{"formula": "ZrSeS", "sg": "P-3m1", "case": "temperature: 300", "xc": "Boltzmann equation in r²SCAN+rVV10", "κl,avg (300 K, phonon BTE, r2SCAN) [W/m·K]": 8.98, "minimum principal component of κph(300 K) from the BTE at the r²SCAN level [W/m·K]": 1.53, "κ_lat anisotropy (most conductive over least conductive direction) at room temperature in r2SCAN with a dispersion correction": 8.3, "mean relative phonon linewidth at room temperature (dispersion-corrected r2SCAN) [%]": 3.1, "ratio of coherence conductivity κc to total lattice thermal conductivity κL at room temperature (BTE with the r2SCAN functional) [%]": 1.27}
{"formula": "CaSc2O4", "sg": "Pnma", "case": "temperature: 300", "xc": "Boltzmann equation in r²SCAN", "κl,avg (300 K, phonon BTE, r2SCAN) [W/m·K]": 6.98, "minimum over directions of the r2SCAN lattice thermal conductivity (LTC) at room temperature [W/m·K]": 4.77, "κph anisotropy (most conductive over least conductive direction) at room temperature in r2SCAN": 2.37, "average frequency-normalised phonon broadening at room temperature at the r2SCAN level [%]": 1.8, "ratio of coherence conductivity κc to total lattice thermal conductivity κL at room temperature (BTE with the r2SCAN functional) [%]": 9.77}
{"formula": "ZnBe3Te4", "sg": "I-42m", "case": "temperature: 300", "xc": "Boltzmann equation in r²SCAN+rVV10", "κl,avg (300 K, phonon BTE, r2SCAN) [W/m·K]": 23.01, "minimum principal component of κph(300 K) from the BTE at the r²SCAN level [W/m·K]": 21.30, "κL,max/κL,min at room temperature (r2SCAN, BTE)": 1.12, "average phonon linewidth-to-frequency ratio at room temperature from the Boltzmann transport equation with r2SCAN [%]": 0.43, "ratio of coherence conductivity κc to total lattice thermal conductivity κL at room temperature (BTE with the r2SCAN functional) [%]": 0.32}
{"formula": "Cd5TeS4", "sg": "I-4m2", "xc": "Boltzmann equation in r²SCAN", "κl,avg (300 K, phonon BTE, r2SCAN) [W/m·K]": 4.40, "minimum principal component of κph(300 K) from the BTE at the r²SCAN level [W/m·K]": 3.09, "κL,max/κL,min at room temperature (r2SCAN, BTE)": 1.64, "average phonon linewidth-to-frequency ratio at room temperature from the Boltzmann transport equation with r2SCAN [%]": 1.27, "ratio of coherence conductivity κc to total lattice thermal conductivity κL at room temperature (BTE with the r2SCAN functional) [%]": 2.36}
{"formula": "Ga2Sr3O6", "sg": "Pbcn", "case": "temperature: 300", "xc": "Boltzmann equation in r²SCAN", "κl,avg (300 K, phonon BTE, r2SCAN) [W/m·K]": 1.28, "minimum principal component of κph(300 K) from the BTE at the r²SCAN level [W/m·K]": 0.93, "κL,max/κL,min at room temperature (r2SCAN, BTE)": 1.62, "average frequency-normalised phonon broadening at room temperature at the r2SCAN level [%]": 6.5}
{"formula": "Ge2Te3", "sg": "C2/c", "case": "temperature: 300, grain: 20", "xc": "Boltzmann equation in r²SCAN+rVV10", "remark": "relaxed again to a volume 11% smaller than its try's", "κl,avg (300 K, phonon BTE, r2SCAN) [W/m·K]": 0.59, "minimum principal component of κph(300 K) from the BTE at the r²SCAN level [W/m·K]": 0.39, "κL,max/κL,min at room temperature (r2SCAN, BTE)": 1.74, "average phonon linewidth-to-frequency ratio at room temperature from the Boltzmann transport equation with r2SCAN [%]": 2.16, "ratio of coherence conductivity κc to total lattice thermal conductivity κL at room temperature (BTE with the r2SCAN functional) [%]": 15.32, "r²SCAN κl,avg at room temperature and grain size d = 20 nm [W/m·K]": 0.415}
{"formula": "AlGaN2", "sg": "Pna21", "case": "temperature: 300", "xc": "Boltzmann equation in r²SCAN", "κl,avg (300 K, phonon BTE, r2SCAN) [W/m·K]": 108.20, "minimum principal component of κph(300 K) from the BTE at the r²SCAN level [W/m·K]": 107.67, "κL,max/κL,min at room temperature (r2SCAN, BTE)": 1.01, "average phonon linewidth-to-frequency ratio at room temperature from the Boltzmann transport equation with r2SCAN [%]": 0.31, "ratio of coherence conductivity κc to total lattice thermal conductivity κL at room temperature (BTE with the r2SCAN functional) [%]": 0.14}
{"formula": "Ga2Te2Se", "sg": "Cc", "case": "temperature: 300", "xc": "Boltzmann equation in r²SCAN+rVV10", "κl,avg (300 K, phonon BTE, r2SCAN) [W/m·K]": 3.21, "minimum principal component of κph(300 K) from the BTE at the r²SCAN level [W/m·K]": 2.86, "κL,max/κL,min at room temperature (r2SCAN, BTE)": 1.35, "average phonon linewidth-to-frequency ratio at room temperature from the Boltzmann transport equation with r2SCAN [%]": 1.32, "ratio of coherence conductivity κc to total lattice thermal conductivity κL at room temperature (BTE with the r2SCAN functional) [%]": 2.02}
{"formula": "AlMg2AgS4", "sg": "I-42m", "xc": "Boltzmann equation in r²SCAN", "κl,avg (300 K, phonon BTE, r2SCAN) [W/m·K]": 3.68, "minimum principal component of κph(300 K) from the BTE at the r²SCAN level [W/m·K]": 3.61, "κL,max/κL,min at room temperature (r2SCAN, BTE)": 1.06, "average phonon linewidth-to-frequency ratio at room temperature from the Boltzmann transport equation with r2SCAN [%]": 2.15, "ratio of coherence conductivity κc to total lattice thermal conductivity κL at room temperature (BTE with the r2SCAN functional) [%]": 4.62}
{"formula": "ZnCuAgGeTe4", "sg": "I-4", "case": "temperature: 300", "xc": "Boltzmann equation in r²SCAN", "κl,avg (300 K, phonon BTE, r2SCAN) [W/m·K]": 3.69, "minimum principal component of κph(300 K) from the BTE at the r²SCAN level [W/m·K]": 3.51, "κL,max/κL,min at room temperature (r2SCAN, BTE)": 1.08, "average frequency-normalised phonon broadening at room temperature at the r2SCAN level [%]": 1.9}
{"formula": "ZrMgO3", "sg": "R-3", "case": "temperature: 300", "xc": "Boltzmann equation in r²SCAN", "κl,avg (300 K, phonon BTE, r2SCAN) [W/m·K]": 8.93, "minimum principal component of κph(300 K) from the BTE at the r²SCAN level [W/m·K]": 8.77, "κL,max/κL,min at room temperature (r2SCAN, BTE)": 1.06, "average frequency-normalised phonon broadening at room temperature at the r2SCAN level [%]": 1.9, "ratio of coherence conductivity κc to total lattice thermal conductivity κL at room temperature (BTE with the r2SCAN functional) [%]": 4.53}
{"formula": "MnCa4O5", "sg": "R-3m", "case": "temperature: 300, grain: 50", "xc": "Boltzmann equation in r²SCAN", "remark": "without scattering by spins", "κl,avg (300 K, phonon BTE, r2SCAN) [W/m·K]": 5.45, "minimum principal component of κph(300 K) from the BTE at the r²SCAN level [W/m·K]": 3.46, "κL,max/κL,min at room temperature (r2SCAN, BTE)": 1.86, "r²SCAN κl,avg at room temperature and grain size d = 50 nm [W/m·K]": 4.4}